Calculated properties

## NbWMo2 (space group F-43m)
DFT-r2SCAN results
interband ε_2 at 3 eV: 21
interband ε_2 at 5 eV: 24

## CaHP (space group P21/m)
DFT-r2SCAN results
ΔE_hull: 0.0 meV atom⁻¹
cohesive energy: 3.47 eV/atom
mass per unit volume: 2.25 g/cm³